Simulation summary

tetragonal Gd1 Ge1 Ti1 (I4/mmm, no. 139) | r²SCAN | average self-force constant of Gd 110 N/m | average self-force constant of Ti 114 N/m | average self-force constant of Ge 118 N/m
triclinic B2 H10 Li1 N2 Na1 (P-1, no. 2) | r²SCAN | average self-force constant of Na 37 N/m | average self-force constant of Li 58 N/m | average self-force constant of B 497 N/m | average self-force constant of N 676 N/m | average self-force constant of H 190 N/m
monoclinic Ag1 Al1 Ge2 O6 (C2/c, no. 15) | r²SCAN | average self-force constant of Ag 74 N/m | average self-force constant of Al 443 N/m | average self-force constant of Ge 594 N/m | average self-force constant of O 297 N/m
orthorhombic Ca1 Pb1 Sr1 (Pnma, no. 62) | r²SCAN | average self-force constant of Sr 42 N/m | average self-force constant of Ca 59 N/m | average self-force constant of Pb 59 N/m
rhombohedral K1 Pr1 Te2 (R-3m, no. 166) | r2SCAN+rVV10 | average self-force constant of K 30 N/m | average self-force constant of Pr 92 N/m | average self-force constant of Te 70 N/m
Ca2YW2O8(AsO4) (I41/a) | r²SCAN | average self-force constant of Ca 112 N/m | average self-force constant of Y 225 N/m | average self-force constant of W 958 N/m | average self-force constant of As 733 N/m | average self-force constant of O 268 N/m
tetragonal H1 Nd1 O1 (P4/nmm, no. 129) | r²SCAN | average self-force constant of Nd 199 N/m | average self-force constant of O 145 N/m | average self-force constant of H 51 N/m
rhombohedral Au1 P1 Si1 (R3m, no. 160) | r²SCAN | average self-force constant of Au 95 N/m | average self-force constant of Si 246 N/m | average self-force constant of P 249 N/m
rhombohedral Al1 O3 Y1 (R-3c, no. 167) | r²SCAN | average self-force constant of Y 213 N/m | average self-force constant of Al 348 N/m | average self-force constant of O 236 N/m
trigonal Ba3 O1 S2 (P-3m1, no. 164) | r2SCAN+rVV10 | average self-force constant of Ba 77 N/m | average self-force constant of O 36 N/m | average self-force constant of S 72 N/m
rhombohedral B6 Ba2 O12 Sr1 (R-3c, no. 167) | r²SCAN | average self-force constant of Ba 91 N/m | average self-force constant of Sr 134 N/m | average self-force constant of B 655 N/m | average self-force constant of O 389 N/m
trigonal Bi1 O6 Pt1 Sb1 (P-31c, no. 163) | r²SCAN | average self-force constant of Bi 133 N/m | average self-force constant of Pt 706 N/m | average self-force constant of Sb 541 N/m | average self-force constant of O 218 N/m
rhombohedral Ni4 O8 Zn1 (R-3m, no. 166) | r2SCAN+U | average self-force constant of Zn 126 N/m | average self-force constant of Ni 502 N/m | average self-force constant of O 251 N/m
orthorhombic Bi1 Br1 Se1 (Pnma, no. 62) | r2SCAN+rVV10 | average self-force constant of Bi 101 N/m | average self-force constant of Se 111 N/m | average self-force constant of Br 37 N/m
monoclinic O7 P1 V1 Zn2 (Cm, no. 8) | r²SCAN | average self-force constant of Zn 131 N/m | average self-force constant of V 734 N/m | average self-force constant of P 953 N/m | average self-force constant of O 301 N/m
orthorhombic Ba1 S4 Y2 (Pnma, no. 62) | r2SCAN+rVV10 | average self-force constant of Ba 79 N/m | average self-force constant of Y 137 N/m | average self-force constant of S 101 N/m
triclinic Br2 Nb1 S2 (P-1, no. 2) | r2SCAN+rVV10 | average self-force constant of Nb 344 N/m | average self-force constant of S 209 N/m | average self-force constant of Br 84 N/m
SrP2O6 (P21/c) | r²SCAN | average self-force constant of Sr 98 N/m | average self-force constant of P 1042 N/m | average self-force constant of O 384 N/m
Tl2AgI3 (R-3) | r2SCAN+rVV10 | average self-force constant of Tl 21 N/m | average self-force constant of Ag 31 N/m | average self-force constant of I 40 N/m
cubic Si64 Zn1 (P-43m, no. 215) | r²SCAN | average self-force constant of Zn 94 N/m | average self-force constant of Si 213 N/m
4Hc-TaSe2 | r2SCAN+rVV10 | average self-force constant of Ta 241 N/m
triclinic Tl2Mn(H2P2O7)2·2H2O (P-1, no. 2) | r2SCAN+U | average self-force constant of Tl 25 N/m | average self-force constant of Mn 148 N/m | average self-force constant of H 215 N/m | average self-force constant of P 1029 N/m | average self-force constant of O 405 N/m
hexagonal Ba1 Ge1 O9 Si3 (P-6c2, no. 188) | r²SCAN | average self-force constant of Ba 81 N/m | average self-force constant of Ge 462 N/m | average self-force constant of Si 751 N/m | average self-force constant of O 349 N/m
tetragonal Hg1 Mg1 P4 Si2 (I-4, no. 82) | r²SCAN | average self-force constant of Mg 106 N/m | average self-force constant of Hg 77 N/m | average self-force constant of Si 237 N/m | average self-force constant of P 191 N/m
rhombohedral Fe1 O3 S1 (R-3, no. 148) | r2SCAN+U | average self-force constant of Fe 134 N/m | average self-force constant of S 671 N/m | average self-force constant of O 274 N/m
orthorhombic Mn1 S4 Sc1 Zn1 (Imma, no. 74) | r²SCAN | average self-force constant of Zn 90 N/m | average self-force constant of Mn 121 N/m | average self-force constant of Sc 136 N/m | average self-force constant of S 118 N/m
monoclinic Br1 I1 Rh2 Te2 (Cm, no. 8) | r2SCAN+rVV10 | average self-force constant of Rh 200 N/m | average self-force constant of Te 163 N/m | average self-force constant of I 87 N/m | average self-force constant of Br 67 N/m
SrBiO2Br (Cmcm) | r²SCAN | average self-force constant of Sr 102 N/m | average self-force constant of Bi 256 N/m | average self-force constant of O 155 N/m | average self-force constant of Br 30 N/m
Sr4BiPO (I4mm) | r2SCAN+rVV10 | average self-force constant of Sr 80 N/m | average self-force constant of Bi 68 N/m | average self-force constant of P 61 N/m | average self-force constant of O 112 N/m
triclinic B2 Cd2 O5 (P-1, no. 2) | r²SCAN | average self-force constant of Cd 144 N/m | average self-force constant of B 610 N/m | average self-force constant of O 338 N/m
Cr(SO4)F (P-1) | r2SCAN+U | average self-force constant of Cr 388 N/m | average self-force constant of S 1224 N/m | average self-force constant of O 388 N/m | average self-force constant of F 157 N/m
monoclinic Ge1 Na2 S3 (P21/c, no. 14) | r²SCAN | average self-force constant of Na 28 N/m | average self-force constant of Ge 270 N/m | average self-force constant of S 125 N/m